Computed values

Calculations on the cubic boron phosphide(1 0 0) surface with r²SCAN (remark: may be polar) yield a surface energy of 2.43 J/m2.